Computed values

Formula & System & Method & Remark & Result \\
\hline
monoclinic hafnium oxide & Zr substitutional on Hf complexed with a Zr substitutional on Hf, q = -1, S = 1/2, approximately C1 symmetry & PBEsol on HSE06 geometries & - & combined contribution of all hafnium atoms to the net spin magnetisation 0.20 electrons; combined contribution of all oxygen atoms to the net spin magnetisation 0.34 electrons; combined contribution of all zirconium atoms to the net spin magnetisation 0.46 electrons \\
hafnon (hafnium silicate) & missing Hf atom complexed with a Ti substitutional on Hf, q = -1, S = 1/2, approximately C1 symmetry & r2SCAN on HSE06 geometries & this charge is never the stable one & combined contribution of all hafnium atoms to the net spin magnetisation -0.01 electrons; combined contribution of all oxygen atoms to the net spin magnetisation 1.02 electrons; combined contribution of all silicon atoms to the net spin magnetisation -0.01 electrons; combined contribution of all titanium atoms to the net spin magnetisation 0.00 electrons \\